DFT results

LAK on r2SCAN geometries gives a hydroxyl's O at interstitial H (charge -1; with two electrons trapped on metals) in amorphous InGaZnO4 of low density (5.24 g/cm³) (remark: such values missed their lab check; a learned potential made the glass; some sites may ionize in a larger cell; some sites aren't minima in HSE06; most sites include a lasting rearrangement of the glass; most sites are probably less stable than at charge +1) a 7-site mean of the magnitude of C_Q = eQV_zz/h for O-17 bound to 1 In and 1 Zn of 6.74 MHz and a 4-site mean of the magnitude of C_Q = eQV_zz/h for O-17 bound to 1 In and 2 Zn of 6.24 MHz.